DFT results

## Mn<sub>3</sub>Sn<sub>2</sub> (space group Pnma)
r2SCAN meta-GGA results
formation energy: -0.06 eV per atom

## KNiSbO<sub>4</sub> (space group Cm)
r²SCAN+U results
formation energy: -1.65 eV per atom

## Er<sub>4</sub>O<sub>4</sub>S<sub>3</sub> (space group Amm2)
r²SCAN+rVV10 results
formation energy: -3.28 eV per atom

## ZrSiTe (space group P4/nmm)
r²SCAN+D4 results
formation energy: -0.91 eV per atom

## CaHo<sub>2</sub>Zn<sub>3</sub> (space group P4/mmm)
r2SCAN meta-GGA results
formation energy: -0.35 eV per atom

## InBi<sub>2</sub>Te (space group P4/mmm)
r²SCAN+rVV10 results
formation energy: -0.13 eV per atom

## PdVO<sub>3</sub> (space group P-1)
r²SCAN+U results
formation energy: -1.63 eV per atom

## Mn<sub>2</sub>FeAl<sub>3</sub> (space group P4/mmm), without spin polarization
r2SCAN meta-GGA results
formation energy: 0.09 eV per atom

## Ag2BeGeS4 (space group I-42m)
r²SCAN+rVV10 results
formation energy: -0.48 eV per atom

## InSiS (space group R-3m)
r²SCAN+rVV10 results
formation energy: -0.44 eV per atom

## TlSe-type TlInSe<sub>2</sub>
r2SCAN meta-GGA results
formation energy: -0.68 eV per atom

## Ce<sub>3</sub>Pt<sub>4</sub> (space group R-3), without spin polarization
r2SCAN meta-GGA results
formation energy: -1.14 eV per atom

## YCoAl<sub>2</sub> (space group Cmcm)
DFT (PBEsol) results
formation energy: -0.55 eV per atom

## ordered Mg<sub>0.8</sub>Zn<sub>0.2</sub>S (space group R3m)
r2SCAN meta-GGA results
formation energy: -1.50 eV per atom

## AgZn<sub>2</sub>InS<sub>4</sub> (space group I-42m)
HSE06 hybrid DFT results
formation energy: -0.75 eV per atom

## pyrite-type MgTe<sub>2</sub> (space group Pa-3)
r2SCAN meta-GGA results
formation energy: -0.71 eV per atom

## Ti<sub>6</sub>OF (space group P-31c)
r2SCAN meta-GGA results
formation energy: -1.27 eV per atom

## Sn3Te4 (space group R-3m)
DFT (PBEsol) results
formation energy: -0.22 eV per atom

## Mg<sub>2</sub>Al<sub>2</sub>Se<sub>5</sub> (space group P-3m1)
vdW-DF3-opt2 results
formation energy: -1.05 eV per atom

## InGa<sub>2</sub>Te<sub>3</sub> (space group C2/m)
DFT-LDA results
formation energy: -0.28 eV per atom

## ordered GaSb<sub>0.125</sub>As<sub>0.875</sub> (space group F-43m)
r2SCAN meta-GGA results
formation energy: -0.41 eV per atom

## Pr<sub>3</sub>Pt<sub>3</sub>Sb<sub>4</sub> (space group I-43d)
r2SCAN meta-GGA results
formation energy: -1.14 eV per atom

## ordered Rb<sub>1.5</sub>Na<sub>0.5</sub>Te (space group Pmn2<sub>1</sub>)
HSE06 hybrid DFT results
formation energy: -1.07 eV per atom

## NiTiWO6 (space group P42nm)
r²SCAN+U results
formation energy: -2.36 eV per atom